1. Sr$_{3}$Au$_{4}$Cu$_{2}$ (space group C2/m, #12), (110)-oriented surface, 8.3 Å thin film: HSE12s theoretical band gap 0.00 eV
2. AuAgCuIn (space group P3m1, #156): r2SCAN+SOC theoretical band gap 0.00 eV
3. TiRuAgAl (space group I$\bar{4}$m2, #119), (100)-oriented surface, 5.6 Å thin film: AM05 theoretical band gap 0.00 eV
4. NbTi2Mo2S10 (space group Cm): HSE06+D3(BJ) theoretical band gap 0.00 eV
5. CdHg$_{2}$Se$_{2}$Te (space group Cmc2$_{1}$, #36), (110)-oriented surface, 6.6 Å thin film: HSE06 hybrid DFT theoretical band gap 1.99 eV
6. Ta$_{3}$Cr (space group P4/mmm, #123): r2SCAN meta-GGA theoretical band gap 0.00 eV
7. In3Ga2Sn2 (space group C2/m): r2SCAN meta-GGA theoretical band gap 0.00 eV
8. chalcopyrite CuGaSe$_{2}$ (space group I$\bar{4}$2d, #122): HSE06 hybrid DFT theoretical band gap 1.42 eV [experimental value: band gap = 1.67 eV (chalcopyrite)]
9. Nb4V3MoCr16 (space group P-43m): MS-PBEl theoretical band gap 0.00 eV
10. La4PSbAs2 (space group Cmmm): DFT (PBEsol) theoretical band gap 0.00 eV
11. IrNiSe$_{4}$ (space group C2/m, #12), nanosheet, 1 ML: DFT-LDA theoretical band gap 0.00 eV
12. TiRh$_{5}$Ga$_{4}$ (space group P4/mmm, #123): HISS theoretical band gap 0.00 eV